Simulation summary

According to LC-ωPBE, a titanium-on-aluminum substitution (TiAl) in normal spinel magnesium aluminium oxide (substituted fraction x = 1/16) (remark: doubtful) has a computed maximum bandgap in the neighbourhood of the Fermi energy of 9.052 eV.
According to HSE06, Cr3Si4 (space group I4/mmm) has a computed energy band gap of 0.00 eV.
At the r2SCAN level, neutral interstitial tin (Sn$_{\mathrm{i}}$) in Cu$_6$SnO$_8$ (space group No. 225) (vs. pure elements, 30 atoms/cell) shows an energy of formation of 1.22 eV.
Measurements on undoped MgCu2SiS4 (orthorhombic, Pmn21) find a band gap of 3.2 eV. At the HSE06 level, a rhenium-on-silicon substitution (ReSi) in MgCu$_2$SiS$_4$ (space group No. 31) (substituted fraction x = 1/4) shows a computed maximum bandgap in the neighbourhood of the Fermi energy of 1.113 eV, a computed E$_{LUMO}$ − E$_{HOMO}$ of 1.113 eV, a M$_{tot}$ per cell of 1 μB and a maximum site-projected spin moment of 0.554 μB.
At the r2SCAN level, the CoFe$_2$Se$_4$(010) surface (space group No. 12) (thickness t = 8.7 Å) (remark: doubtful) shows a WF of 5.00 eV.
At the HSEsol level, the MgAcReO$_6$(11$\bar{2}$0) surface (space group No. 149) (thickness t = 7.9 Å) shows an electron affinity (EA) of 5.14 eV.
According to HSE06, Se substituting for S in In2S3 (space group R-3c) (1 in 24) has a cell parameter a of 6.602 Å, a c lattice constant of 17.71 Å, an average distance from the dopant site to its 4 nearest neighbors of 2.711 Å and an atomic volume change ΔΩ/Ω$_0$ of 0.777 %.
According to PBEsol, Mo$_2$Ru$_4$CuAl (space group No. 166) has a volume per atom of 13.7 Å³ per atom.
According to vdW-DF2, Ca$_6$AuAg (space group No. 139) has an average DOS within approximately ±0.2 eV of the Fermi level of 0.967 states/eV per atom.
As measured, Ni3C (R-3c) has a = 4.553, c = 12.92 Å. At the r2SCAN level, Ni$_3$C (trinickel carbide) (space group No. 167) shows a cell parameter a of 4.550 Å and a c lattice constant of 12.83 Å.
At the N12 level, the Zr$_4$FeGa(110) surface (space group No. 124) (thickness t = 9.1 Å) shows a WF of 2.89 eV.
According to HSE06, an iron-on-antimony substitution (FeSb) (site 2 of 2) in GeSb$_2$Te$_4$ (GST-124) (space group No. 160) (substituted fraction x = 1/8) (remark: doubtful: the moment doesn't fit the electron count, so bands are partly filled on this k-mesh) has a computed maximum bandgap in the neighbourhood of the Fermi energy of 0.418 eV, a computed E$_{LUMO}$ − E$_{HOMO}$ of 0.000 eV, a M$_{tot}$ per cell of 3.5 μB and a maximum site-projected spin moment of 3.494 μB.
According to r2SCAN, a selenium-on-sulfur substitution (SeS) (site 2 of 3) in Sc$_5$GeS$_5$ (space group No. 12) (substituted fraction x = 1/20) has a cell parameter a of 11.79 Å, a b lattice parameter of 5.271 Å, a c lattice constant of 7.445 Å, an average distance from the dopant site to its 5 nearest neighbors of 2.695 Å and an atomic volume change ΔΩ/Ω$_0$ of 0.573 %.
According to HISS+SOC, the AgBiF$_4$(110) surface (space group No. 109) (thickness t = 10.8 Å) has a computed energy band gap of 4.86 eV.
According to r2SCAN+rVV10, a neutral gold vacancy (VAu) in Ni$_3$Au$_2$CuSn$_6$ (space group No. 164) (vs. pure elements, 36 atoms/cell) has an energy of formation of 1.21 eV.
At the r2SCAN+SOC level, the Sc$_4$PtCu$_2$Ga(10$\bar{1}$0) surface (space group No. 166) (thickness t = 6.6 Å) shows a computed energy band gap of 0.00 eV.